Relaxed structures from a DFT study of Mg substituting for Ni at the Σ9 (221)[1-10] symmetric tilt grain boundary in CsCl-type NiAl

They can include metastable forms and reference structures, such as a clean host or a free molecule. Learned potentials proposed many of the starting structures, and made any amorphous part.

A periodic cell (Al84MgNi83), relaxed in r2SCAN with the first 21 atoms held:
168
Lattice="6.075 6.075 0 -6.075 6.075 0 0 0 27.7289" pbc="T T T"
Al -4.05 4.291 0.31
Al 0 4.291 0.31
Al 4.05 4.291 0.31
Ni 0 2.107 1.282
Ni -4.05 6.519 1.345
Ni 0 6.519 1.345
Ni 4.05 6.519 1.345
Ni -2.025 8.182 1.282
Ni 2.025 8.182 1.282
Ni -2.025 4.365 26.165
Ni 2.025 4.366 26.165
Ni 0 10.44 26.165
Ni -4.05 5.968 26.339
Ni 0 5.968 26.339
Ni 4.05 5.968 26.339
Al -2.025 2.268 27.45
Al 2.025 2.268 27.45
Al 0 8.343 27.45
Al 0 0.327 27.491
Al -2.025 6.402 27.491
Al 2.025 6.402 27.491
Al -2.025 5.582 2.273
Al 2.024 5.582 2.273
Al 0 11.659 2.272
Al -2.026 2.74 2.734
Al 2.024 2.74 2.734
Ni -4.052 4.207 2.727
Ni -0.002 4.206 2.73
Ni 4.047 4.207 2.727
Al -0.001 8.816 2.733
Ni -0.001 1.591 3.649
Ni -2.025 7.666 3.646
Ni 2.023 7.665 3.646
Al -4.05 6.266 3.988
Al -0.001 6.264 3.99
Al 4.049 6.265 3.989
Ni -2.026 4.814 4.518
Ni 2.022 4.814 4.518
Ni -0.002 10.889 4.513
Al -0.001 3.525 5.022
Al -2.027 9.602 5.017
Al 2.025 9.602 5.017
Ni -2.027 2.171 5.417
Ni 2.024 2.171 5.417
Ni -0.001 8.249 5.411
Al -0.001 0.809 5.934
Al -2.025 6.886 5.932
Al 2.022 6.885 5.933
Ni -0.001 5.55 6.389
Ni -4.048 5.551 6.383
Ni 4.046 5.551 6.383
Al -2.025 4.193 6.889
Al 2.021 4.193 6.889
Al -0.002 10.274 6.878
Ni -0.003 2.837 7.376
Ni -2.029 8.92 7.366
Ni 2.024 8.92 7.367
Al -4.051 7.58 7.812
Al -0.002 7.586 7.805
Al 4.046 7.58 7.812
Ni -0.002 0.148 8.333
Ni -2.022 6.225 8.331
Ni 2.018 6.225 8.331
Al -4.046 4.878 8.754
Al -0.003 4.872 8.759
Al 4.041 4.878 8.755
Ni -0.002 9.655 9.243
Ni -2.025 3.557 9.272
Ni 2.02 3.557 9.272
Al -0.003 2.134 9.746
Al -2.03 8.224 9.733
Al 2.023 8.224 9.733
Ni -4.046 6.86 10.125
Ni -0.003 6.866 10.111
Ni 4.04 6.86 10.125
Al -2.025 5.601 10.851
Al 2.018 5.601 10.852
Al -0.004 11.691 10.851
Ni -4.045 4.147 11.057
Ni -0.003 4.117 11.051
Ni 4.039 4.147 11.056
Al -0.004 8.929 11.527
Al -2.032 2.816 11.606
Al 2.023 2.816 11.606
Ni -2.009 7.821 12.242
Ni 2 7.821 12.242
Ni -0.005 1.751 12.276
Ni -4.049 6.222 12.444
Ni -0.004 6.166 12.402
Ni 4.041 6.222 12.444
Al -0.004 3.86 13.547
Al -2.026 5.818 13.609
Al 2.018 5.819 13.61
Al -2.04 9.906 13.551
Al 2.031 9.905 13.552
Al -0.004 11.871 13.593
Al -0.006 7.921 13.947
Al -4.08 7.91 14.154
Al 4.07 7.91 14.154
Ni -1.985 4.026 15.136
Ni 1.977 4.026 15.136
Ni -4.103 5.666 15.118
Ni 4.096 5.667 15.117
Ni -0.004 10.06 15.122
Ni -0.004 5.757 15.161
Al -0.003 0.485 16.155
Al -2.125 6.407 16.17
Al 2.119 6.407 16.171
Mg -0.003 8.043 16.546
Al -0.002 3.329 16.572
Ni -4.029 7.949 16.595
Ni 4.026 7.949 16.595
Al -2.16 9.593 16.578
Al 2.155 9.592 16.579
Ni -1.964 4.455 17.6
Ni 1.961 4.455 17.601
Ni -0.001 10.535 17.553
Al -0.002 5.816 17.942
Al -4.063 5.915 17.925
Al 4.057 5.915 17.925
Ni -0.003 1.266 18.407
Ni -1.982 7.355 18.377
Ni 1.977 7.355 18.378
Al -2.042 2.517 18.926
Al 2.037 2.517 18.926
Al -0.002 8.676 19.079
Ni -2.042 9.989 19.304
Ni 2.039 9.989 19.304
Ni -0.002 3.859 19.357
Al -0.002 11.342 19.846
Al -2.027 5.275 19.853
Al 2.022 5.275 19.854
Ni -4.057 6.593 20.321
Ni -0.002 6.604 20.3
Ni 4.053 6.594 20.322
Al -0.002 1.869 20.805
Al -2.031 7.961 20.799
Al 2.026 7.961 20.799
Ni -2.021 3.231 21.273
Ni 2.016 3.231 21.273
Ni -0.003 9.332 21.368
Al -4.044 4.569 21.725
Al -0.002 4.573 21.729
Al 4.038 4.569 21.725
Ni -2.026 5.938 22.249
Ni 2.02 5.938 22.249
Ni -0.003 12.003 22.248
Al -4.051 7.285 22.678
Al -0.002 7.28 22.678
Al 4.047 7.286 22.679
Ni -0.002 2.522 23.189
Ni -2.028 8.603 23.191
Ni 2.023 8.603 23.191
Al -2.025 3.942 23.653
Al 2.022 3.942 23.653
Al -0.002 10.027 23.687
Ni -4.048 5.295 24.037
Ni -0.002 5.294 24.04
Ni 4.043 5.296 24.037
Al -0.001 0.491 24.756
Al -2.026 6.564 24.754
Al 2.023 6.564 24.755
Ni -4.05 8.035 24.972
Ni -0.003 8.032 24.979
Ni 4.045 8.034 24.973
Al -0.001 3.261 25.524
Al -2.028 9.338 25.526
Al 2.026 9.338 25.527

A slab (Al84MgNi83), relaxed in r2SCAN with the first 21 atoms held:
168
Lattice="6.075 6.075 0 -6.075 6.075 0 0 0 39.63" pbc="T T F"
Ni -2.024 4.349 16.581
Ni 2.026 4.349 16.581
Ni 0.001 10.424 16.581
Ni -4.049 5.957 16.733
Ni 0.001 5.957 16.733
Ni 4.051 5.957 16.733
Al -2.024 2.251 17.849
Al 2.026 2.251 17.849
Al 0.001 8.326 17.849
Al 0.001 0.313 17.891
Al -2.024 6.388 17.891
Al 2.026 6.388 17.891
Al -4.049 4.27 18.435
Al 0.001 4.27 18.435
Al 4.051 4.27 18.435
Ni 0.001 2.087 19.417
Ni -2.024 8.162 19.417
Ni 2.026 8.162 19.417
Ni -4.049 6.499 19.472
Ni 0.001 6.499 19.472
Ni 4.051 6.499 19.472
Al 0.005 0.611 6.496
Al -2.02 6.686 6.496
Al 2.03 6.686 6.496
Ni -4.044 8.022 7.013
Ni 0.005 8.022 7.013
Ni 4.055 8.022 7.013
Al 0.005 3.305 7.236
Al -2.02 9.38 7.236
Al 2.03 9.38 7.236
Ni -2.02 4.578 7.86
Ni 2.03 4.578 7.86
Ni 0.005 10.653 7.86
Al -4.046 5.937 8.208
Al 0.004 5.937 8.208
Al 4.054 5.937 8.208
Ni 0.004 1.226 8.837
Ni -2.021 7.301 8.837
Ni 2.029 7.301 8.837
Al -2.022 2.575 9.283
Al 2.028 2.575 9.283
Al 0.003 8.65 9.283
Ni 0.004 3.941 9.694
Ni -2.021 10.016 9.694
Ni 2.029 10.016 9.694
Al -2.022 5.278 10.21
Al 2.028 5.278 10.21
Al 0.003 11.353 10.21
Ni -4.047 6.619 10.672
Ni 0.003 6.619 10.672
Ni 4.053 6.619 10.672
Al 0.002 1.908 11.177
Al -2.023 7.983 11.177
Al 2.027 7.983 11.177
Ni -2.023 3.258 11.645
Ni 2.027 3.258 11.645
Ni 0.002 9.333 11.644
Al -4.048 4.592 12.102
Al 0.002 4.592 12.102
Al 4.052 4.591 12.102
Ni -2.024 5.954 12.623
Ni 2.026 5.954 12.623
Ni 0.001 12.029 12.623
Al -4.049 7.307 13.047
Al 0.001 7.307 13.047
Al 4.051 7.307 13.047
Ni 0.001 2.54 13.568
Ni -2.025 8.615 13.568
Ni 2.026 8.615 13.568
Al -2.024 3.953 14.038
Al 2.026 3.953 14.038
Al 0.001 10.028 14.038
Ni -4.05 5.317 14.409
Ni 0 5.317 14.409
Ni 4.05 5.316 14.409
Al 0 0.492 15.147
Al -2.025 6.567 15.147
Al 2.026 6.567 15.147
Ni -4.05 8.033 15.359
Ni 0 8.033 15.359
Ni 4.05 8.034 15.359
Al 0.001 3.279 15.897
Al -2.024 9.354 15.897
Al 2.026 9.354 15.897
Al -2.024 5.572 20.412
Al 2.026 5.572 20.412
Al 0.001 11.647 20.412
Al -2.024 2.722 20.873
Al 2.026 2.722 20.873
Ni -4.051 4.19 20.867
Ni 0 4.19 20.868
Ni 4.05 4.189 20.867
Al 0.001 8.796 20.874
Ni 0 1.58 21.798
Ni -2.025 7.653 21.797
Ni 2.025 7.653 21.797
Al 0.001 6.25 22.136
Al -4.05 6.251 22.134
Al 4.052 6.251 22.134
Ni -2.025 4.802 22.664
Ni 2.027 4.802 22.664
Ni 0.001 10.874 22.662
Al 0.001 3.515 23.169
Al -2.024 9.587 23.169
Al 2.026 9.586 23.169
Ni -2.023 2.155 23.574
Ni 2.024 2.155 23.574
Ni 0 8.228 23.575
Al 0.001 0.793 24.09
Al -2.024 6.868 24.092
Al 2.026 6.868 24.092
Ni -4.051 5.534 24.534
Ni 0.001 5.535 24.541
Ni 4.053 5.534 24.535
Al -2.024 4.181 25.044
Al 2.026 4.181 25.044
Al 0.001 10.252 25.045
Ni 0.001 2.826 25.524
Ni -2.027 8.898 25.525
Ni 2.029 8.898 25.525
Al -4.05 7.561 25.98
Al 0.001 7.566 25.979
Al 4.052 7.561 25.98
Ni 0.002 0.126 26.495
Ni -2.023 6.206 26.502
Ni 2.026 6.207 26.502
Al -4.048 4.857 26.91
Al 0.001 4.863 26.923
Al 4.05 4.858 26.911
Ni -2.02 3.553 27.426
Ni 2.024 3.553 27.426
Ni 0.001 9.633 27.439
Al 0.001 2.117 27.894
Al -2.026 8.201 27.899
Al 2.028 8.201 27.899
Ni -4.048 6.817 28.305
Ni 0.001 6.845 28.302
Ni 4.05 6.817 28.305
Al -2.021 5.588 29.08
Al 2.026 5.588 29.079
Al 0.002 11.665 29.094
Ni -4.04 4.135 29.215
Ni 0.004 4.116 29.224
Ni 4.047 4.135 29.215
Al -2.017 2.79 29.733
Al 2.023 2.79 29.733
Al 0.003 8.895 29.752
Ni 0.003 1.724 30.396
Ni -2.013 7.815 30.409
Ni 2.019 7.815 30.409
Ni -4.057 6.2 30.637
Ni 0.004 6.171 30.599
Ni 4.067 6.2 30.637
Al 0.004 3.801 31.694
Al -2.11 9.907 31.652
Al 2.12 9.907 31.651
Al -2.007 5.995 31.951
Al 2.017 5.995 31.951
Al 0.005 12.112 32.031
Al -4.045 7.916 32.312
Al 0.005 7.873 32.251
Al 4.053 7.916 32.313
Ni -4.029 5.604 33.147
Ni 4.04 5.604 33.146
Ni -2.023 4.034 33.158
Ni 2.03 4.033 33.158
Ni 0.006 5.603 33.157
Mg 0.007 10.135 33.939

A slab (Al84MgNi83), relaxed in r2SCAN with the first 21 atoms held:
168
Lattice="6.075 6.075 0 -6.075 6.075 0 0 0 39.63" pbc="T T F"
Ni -2.024 4.349 16.581
Ni 2.026 4.349 16.581
Ni 0.001 10.424 16.581
Ni -4.049 5.957 16.733
Ni 0.001 5.957 16.733
Ni 4.051 5.957 16.733
Al -2.024 2.251 17.849
Al 2.026 2.251 17.849
Al 0.001 8.326 17.849
Al 0.001 0.313 17.891
Al -2.024 6.388 17.891
Al 2.026 6.388 17.891
Al -4.049 4.27 18.435
Al 0.001 4.27 18.435
Al 4.051 4.27 18.435
Ni 0.001 2.087 19.417
Ni -2.024 8.162 19.417
Ni 2.026 8.162 19.417
Ni -4.049 6.499 19.472
Ni 0.001 6.499 19.472
Ni 4.051 6.499 19.472
Al 0.004 0.61 6.495
Al -2.021 6.685 6.495
Al 2.029 6.685 6.495
Ni -4.046 8.021 7.012
Ni 0.004 8.021 7.012
Ni 4.054 8.021 7.012
Al 0.003 3.305 7.235
Al -2.022 9.38 7.235
Al 2.028 9.38 7.235
Ni -2.021 4.578 7.86
Ni 2.029 4.578 7.859
Ni 0.004 10.653 7.859
Al -4.047 5.936 8.207
Al 0.003 5.936 8.207
Al 4.053 5.936 8.208
Ni 0.003 1.225 8.836
Ni -2.022 7.3 8.836
Ni 2.028 7.3 8.836
Al -2.023 2.575 9.283
Al 2.027 2.575 9.283
Al 0.002 8.649 9.283
Ni 0.002 3.941 9.694
Ni -2.022 10.015 9.693
Ni 2.027 10.015 9.693
Al -2.023 5.277 10.21
Al 2.027 5.277 10.21
Al 0.002 11.352 10.21
Ni -4.048 6.619 10.672
Ni 0.002 6.618 10.671
Ni 4.052 6.618 10.672
Al 0.001 1.907 11.176
Al -2.024 7.982 11.176
Al 2.026 7.982 11.176
Ni -2.024 3.258 11.645
Ni 2.026 3.258 11.645
Ni 0.001 9.332 11.644
Al -4.049 4.591 12.102
Al 0.001 4.591 12.102
Al 4.051 4.591 12.102
Ni -2.025 5.954 12.623
Ni 2.025 5.954 12.623
Ni 0 12.029 12.623
Al -4.049 7.307 13.047
Al 0.001 7.306 13.047
Al 4.051 7.307 13.047
Ni 0 2.54 13.568
Ni -2.025 8.614 13.568
Ni 2.025 8.615 13.568
Al -2.024 3.953 14.038
Al 2.026 3.953 14.038
Al 0.001 10.028 14.038
Ni -4.051 5.316 14.409
Ni -0.001 5.316 14.409
Ni 4.049 5.316 14.409
Al 0 0.491 15.147
Al -2.025 6.566 15.147
Al 2.025 6.566 15.147
Ni -4.051 8.033 15.359
Ni -0.001 8.033 15.359
Ni 4.049 8.033 15.359
Al 0.001 3.279 15.897
Al -2.024 9.354 15.897
Al 2.026 9.354 15.898
Al -2.024 5.571 20.412
Al 2.026 5.572 20.412
Al 0.001 11.646 20.412
Al -2.024 2.721 20.873
Al 2.025 2.721 20.873
Ni -4.05 4.188 20.869
Ni 0 4.19 20.867
Ni 4.049 4.189 20.867
Al 0 8.796 20.873
Ni 0.001 1.577 21.797
Ni -2.026 7.652 21.797
Ni 2.025 7.653 21.797
Al -4.049 6.248 22.137
Al 0 6.25 22.134
Al 4.051 6.25 22.134
Ni -2.026 4.799 22.663
Ni 2.025 4.803 22.662
Ni 0.001 10.874 22.664
Al 0 3.512 23.167
Al -2.024 9.587 23.167
Al 2.025 9.586 23.172
Ni -2.024 2.153 23.574
Ni 2.025 2.154 23.571
Ni -0.002 8.228 23.574
Al 0.002 0.791 24.09
Al -2.027 6.866 24.09
Al 2.025 6.869 24.091
Ni -4.05 5.531 24.542
Ni -0.002 5.533 24.534
Ni 4.051 5.534 24.535
Al -2.026 4.177 25.047
Al 2.025 4.182 25.038
Al 0 10.252 25.047
Ni 0.003 2.824 25.521
Ni -2.029 8.899 25.522
Ni 2.024 8.897 25.531
Al -4.051 7.561 25.979
Al -0.002 7.562 25.978
Al 4.051 7.562 25.978
Ni 0.003 0.128 26.497
Ni -2.028 6.203 26.497
Ni 2.025 6.207 26.498
Al -4.051 4.853 26.926
Al -0.003 4.86 26.914
Al 4.051 4.859 26.913
Ni -2.023 3.548 27.438
Ni 2.024 3.564 27.414
Ni -0.004 9.623 27.437
Al 0.001 2.122 27.893
Al -2.028 8.197 27.893
Al 2.024 8.201 27.901
Ni -4.051 6.823 28.311
Ni -0.001 6.829 28.302
Ni 4.049 6.829 28.302
Al -2.025 5.58 29.063
Al 2.024 5.588 29.078
Al -0.002 11.655 29.063
Ni -4.05 4.119 29.243
Ni -0.005 4.125 29.219
Ni 4.055 4.125 29.219
Al 2.025 2.817 29.705
Al -2.018 2.791 29.755
Al -0.008 8.867 29.754
Ni 0.026 1.708 30.387
Ni -2.05 7.783 30.388
Ni 2.024 7.801 30.39
Ni 0.005 6.197 30.621
Ni 4.047 6.197 30.621
Ni -4.048 6.161 30.65
Al 0.027 3.802 31.667
Al -2.051 9.877 31.666
Al 2.026 9.884 31.74
Al -2.039 5.929 31.921
Al 0.017 12.004 31.92
Al 2.027 6.001 31.98
Al -4.051 7.942 32.219
Al -0.017 7.885 32.305
Al 4.07 7.885 32.305
Ni -1.973 3.996 33.144
Ni 2.025 4.011 33.138
Ni -0.029 5.592 33.143
Ni 4.083 5.592 33.143
Ni -0.052 10.071 33.144
Mg -4.049 5.507 33.974

A slab (Al84MgNi83), relaxed in r2SCAN with the first 21 atoms held:
168
Lattice="6.075 6.075 0 -6.075 6.075 0 0 0 39.63" pbc="T T F"
Ni -2.024 4.349 16.581
Ni 2.026 4.349 16.581
Ni 0.001 10.424 16.581
Ni -4.049 5.957 16.733
Ni 0.001 5.957 16.733
Ni 4.051 5.957 16.733
Al -2.024 2.251 17.849
Al 2.026 2.251 17.849
Al 0.001 8.326 17.849
Al 0.001 0.313 17.891
Al -2.024 6.388 17.891
Al 2.026 6.388 17.891
Al -4.049 4.27 18.435
Al 0.001 4.27 18.435
Al 4.051 4.27 18.435
Ni 0.001 2.087 19.417
Ni -2.024 8.162 19.417
Ni 2.026 8.162 19.417
Ni -4.049 6.499 19.472
Ni 0.001 6.499 19.472
Ni 4.051 6.499 19.472
Al 0.002 0.61 6.497
Al -2.023 6.685 6.497
Al 2.027 6.685 6.497
Ni -4.047 8.02 7.013
Ni 0.003 8.02 7.013
Ni 4.053 8.02 7.013
Al 0.002 3.304 7.236
Al -2.023 9.379 7.236
Al 2.027 9.379 7.236
Ni -2.023 4.577 7.86
Ni 2.027 4.577 7.86
Ni 0.002 10.652 7.86
Al -4.049 5.936 8.208
Al 0.001 5.936 8.208
Al 4.051 5.936 8.208
Ni 0.002 1.225 8.837
Ni -2.023 7.3 8.837
Ni 2.027 7.3 8.837
Al -2.024 2.574 9.283
Al 2.026 2.574 9.283
Al 0.001 8.649 9.283
Ni 0.001 3.94 9.694
Ni -2.024 10.015 9.694
Ni 2.026 10.015 9.694
Al -2.024 5.277 10.21
Al 2.026 5.277 10.21
Al 0 11.352 10.21
Ni -4.049 6.618 10.672
Ni 0.001 6.618 10.672
Ni 4.051 6.618 10.672
Al 0.001 1.907 11.177
Al -2.024 7.982 11.177
Al 2.025 7.982 11.177
Ni -2.025 3.257 11.645
Ni 2.025 3.257 11.645
Ni 0 9.332 11.645
Al -4.05 4.591 12.102
Al 0 4.59 12.102
Al 4.05 4.591 12.102
Ni -2.026 5.953 12.623
Ni 2.024 5.953 12.623
Ni -0.001 12.028 12.624
Al -4.05 7.306 13.047
Al 0 7.306 13.047
Al 4.05 7.306 13.047
Ni 0 2.539 13.568
Ni -2.025 8.614 13.568
Ni 2.025 8.614 13.568
Al -2.025 3.953 14.038
Al 2.025 3.953 14.038
Al 0 10.028 14.038
Ni -4.051 5.316 14.409
Ni -0.001 5.316 14.409
Ni 4.049 5.316 14.409
Al 0 0.491 15.147
Al -2.025 6.566 15.147
Al 2.025 6.566 15.147
Ni -4.051 8.033 15.359
Ni -0.001 8.033 15.359
Ni 4.049 8.033 15.359
Al 0.001 3.279 15.898
Al -2.024 9.354 15.898
Al 2.026 9.354 15.898
Al -2.025 5.573 20.413
Al 2.026 5.573 20.413
Al 0 11.643 20.412
Al -2.024 2.72 20.872
Al 2.024 2.721 20.873
Ni -4.05 4.188 20.87
Ni -0.001 4.191 20.864
Ni 4.048 4.188 20.87
Al 0 8.794 20.874
Ni -0.001 1.573 21.793
Ni -2.029 7.655 21.797
Ni 2.027 7.655 21.797
Al -4.05 6.247 22.138
Al 0 6.249 22.134
Al 4.05 6.247 22.139
Ni -2.028 4.8 22.665
Ni 2.027 4.8 22.665
Ni -0.001 10.871 22.664
Al -0.001 3.511 23.158
Al -2.025 9.584 23.175
Al 2.024 9.584 23.175
Ni -2.024 2.153 23.574
Ni 2.022 2.153 23.574
Ni -0.001 8.227 23.568
Al -0.002 0.787 24.085
Al -2.028 6.867 24.087
Al 2.025 6.867 24.087
Ni -4.054 5.526 24.547
Ni -0.002 5.524 24.531
Ni 4.05 5.526 24.547
Al -2.031 4.176 25.048
Al 2.027 4.176 25.048
Al -0.002 10.246 25.052
Ni -0.002 2.824 25.502
Ni -2.027 8.896 25.538
Ni 2.022 8.897 25.538
Al -4.053 7.556 25.976
Al -0.003 7.554 25.969
Al 4.047 7.556 25.975
Ni -0.003 0.126 26.481
Ni -2.031 6.203 26.487
Ni 2.026 6.203 26.488
Al -4.064 4.86 26.94
Al -0.004 4.851 26.912
Al 4.056 4.86 26.94
Ni -2.035 3.532 27.435
Ni 2.027 3.531 27.435
Ni -0.004 9.597 27.446
Al -0.005 2.131 27.863
Al -2.028 8.189 27.908
Al 2.019 8.19 27.908
Ni -0.004 6.821 28.299
Ni -4.085 6.874 28.323
Ni 4.075 6.875 28.323
Al -2.116 5.554 28.966
Al 2.108 5.553 28.965
Al -0.005 11.642 29.021
Ni -0.003 4.113 29.21
Ni -4.075 4.089 29.262
Ni 4.068 4.088 29.261
Al -2.029 2.831 29.795
Al 2.021 2.83 29.796
Al -0.004 8.907 29.807
Ni -0.005 1.672 30.317
Ni -2.02 7.736 30.383
Ni 2.014 7.736 30.382
Mg -0.003 6.122 30.641
Ni -4.006 6.178 30.634
Ni 3.999 6.177 30.634
Al -2.049 9.819 31.72
Al 2.042 9.819 31.721
Al -0.004 3.633 31.777
Al -0.003 11.947 31.804
Al -2.145 6.219 32.29
Al 2.139 6.223 32.292
Al -4.213 7.86 32.358
Al 4.207 7.86 32.356
Al -0.004 7.965 32.549
Ni -2.029 4.021 33.06
Ni 2.021 4.022 33.057
Ni -0.003 5.603 33.09
Ni -4.171 5.558 33.182
Ni 4.166 5.559 33.182
Ni -0.004 10.149 33.221
